Calculated properties

HSE06 with spin–orbit coupling run on BaLaCuTeS2 (space group Cmcm) finished: undoped Seebeck coefficient (900 K) = -76 μV/K
HSE06 with spin–orbit coupling run on Ga2AuAgTe4 (space group I-4, #82), negative charge carriers (e⁻) finished: Seebeck coefficient at 300 K (doping 1e+18 per cm³) = -153 μV/K, Seebeck coefficient at 300 K (doping 1e+19 per cm³) = -49 μV/K
r²SCAN run on AgAsO2 (space group C2) (remark: signs depend on the cell's orientation) finished: piezoelectric stress coefficient (e34) = -0.02 C/m², piezoelectric stress coefficient (e36) = 0.01 C/m²
r2SCAN and HSE06 run on NbBa2F8 (space group Cm, #8) finished: elastic constant (C46) = -3.1 GPa